Simulation summary

Formula, Space group, Functional, Remark, Result
fergusonite lutetium orthoniobate, "C2/c, monoclinic", DFT-r2SCAN, -, density ρ 7.75 g/cm3; ΔE vs. competing phases -105 meV/atom; cohesive energy 7.11 eV per atom
potassium ruthenate(VI) (K2RuO4), "P-62m, hexagonal", DFT-HSE06, -, theoretical electronic band gap 2.5 eV
La3Pt2, "P4/mbm, tetragonal", DFT-PBE, -, atomic volume 27 Å³/atom
KPd2F5, "Imma, orthorhombic", a study of an altermagnet's splitting in HSE06 (with r2SCAN's k-mesh correction), from a coarse k-mesh, mean AM spin splitting at the HSE06 level 0.037 eV